DFT results

At the WC level, Pd2InSn (No. 123) (on the lattice of Pd2InAl) shows a near-Fermi-level density of states (DOS, window half-width ≈ 0.2 eV) of 0.297 states/eV per atom. According to SG4, MoRu3Al2 (No. 123) (on the lattice of MoRu3Si2) has a near-Fermi-level density of states (DOS, window half-width ≈ 0.2 eV) of 0.670 states/eV per atom. At the optB86b-vdW level, Pt3GeSi2 (Cm) (on the lattice of Pt3PdSi2) shows a near-Fermi-level density of states (DOS, window half-width ≈ 0.2 eV) of 0.371 states/eV per atom. According to r²SCAN, VWC (No. 157) (on the lattice of TiWC) has a near-Fermi-level density of states (DOS, window half-width ≈ 0.2 eV) of 0.550 states/eV per atom. At the r2SCAN+SOC level, Zr2Ge (P4/nmm) shows a near-Fermi-level density of states (DOS, window half-width ≈ 0.2 eV) of 0.634 states/eV per atom. According to r²SCAN, Rh2AgCu3 (P4/mmm) (on the lattice of Rh2AgZn3) has a near-Fermi-level density of states (DOS, window half-width ≈ 0.2 eV) of 0.658 states/eV per atom, a spin polarization near the Fermi level of -57.50 %, a largest atomic spin magnetic moment of 0.802 μB, an intraband plasma frequency ωp (isotropic average) of 5.075 eV, a free-carrier plasma energy in the ab plane of 5.220 eV and an intraband plasma frequency ωp (E ∥ c) of 4.772 eV. According to SOGGA11, HfAg5 (P-62m) has a near-Fermi-level density of states (DOS, window half-width ≈ 0.2 eV) of 0.645 states/eV per atom. At the r2SCAN+rVV10 level, MgIr2In (No. 225) shows a near-Fermi-level density of states (DOS, window half-width ≈ 0.2 eV) of 0.261 states/eV per atom, an average band velocity magnitude at EF of 9.889 10⁵ m/s, an intraband plasma frequency ωp (isotropic average) of 6.579 eV and a (ρλ)_avg over directions of 11.45 10⁻¹⁶ Ω m².